{"compound": "NiAl", "space_group": "Pm-3m", "system": "randomly placed Ni vacancies, 2.8 per 100 lattice sites, or 6% of the Ni sites", "method": "LDA on PBEsol geometries", "density of states at the Fermi level [states/(eV atom)]": 0.39}
{"compound": "ruthenium monosilicide", "space_group": "Pm-3m", "system": "antisite mixing between the sublattices, long-range order parameter 0.75, where 1 is ordered and 0 random", "method": "PBEsol", "remark": "the lattice partly rebuilt itself on relaxing; a cell changed shape, which a film might not allow; not fully relaxed", "density of states at the Fermi level [states/(eV atom)]": 0.34, "energy above the perfect crystal [eV/atom]": 0.234}
{"compound": "rhodium aluminide", "space_group": "Pm-3m", "system": "randomly distributed O interstitials, 6.1 per 100 lattice sites", "method": "LDA on PBEsol geometries", "density of states at the Fermi level [states/(eV atom)]": 0.25}
{"compound": "iridium", "space_group": "Fm-3m", "system": "Si randomly substituted for Ir, 12.0 per 100 lattice sites", "method": "PBEsol", "density of states at the Fermi level [states/(eV atom)]": 0.83}
{"compound": "hafnium(III) nitride", "space_group": "Fm-3m", "system": "C randomly substituted for N, 2.9 per 100 lattice sites, or 6% of the N sites", "method": "PBEsol", "density of states at the Fermi level [states/(eV atom)]": 0.32}
{"compound": "titanium disilicide", "space_group": "Fddd", "system": "randomly distributed O interstitials, 2.9 per 100 lattice sites", "method": "PBEsol", "remark": "the interstitials may not be on their most stable site", "density of states at the Fermi level [states/(eV atom)]": 0.35}
{"compound": "RuAl", "space_group": "Pm-3m", "system": "free-standing 3.13 nm thick (100) film, 21 atomic layers, both faces Al-terminated", "method": "RPBE on rescaled r²SCAN geometries", "density of states at the Fermi level [states/(eV atom)]": 0.741}
{"compound": "IrSi", "space_group": "Pnma", "system": "randomly placed Ir atoms on Si sites, 3.0 per 100 lattice sites, or 6% of the Si sites", "method": "r²SCAN on PBEsol geometries", "remark": "a cell changed shape, which a film might not allow", "density of states at the Fermi level [states/(eV atom)]": 0.35}